Simulation summary

Formula  Case  Method  Remark  Initial mean ICOHP of the O–La back bonds that survive modification, for surface O that ends up lifted and bonded to 1 added H [eV]  ⟨ICOHP⟩ of intact O–La back bonds after modification (lifted surface O carrying 1 added H) [eV]
initially bare hexagonal La2O3(0001), after adsorbing 7.5 HBr per nm²  1.20 nm² cell  r2SCAN+rVV10  a rebuilt layer, which a real surface needn't reach; from a provisional projection  -4.56  -2.84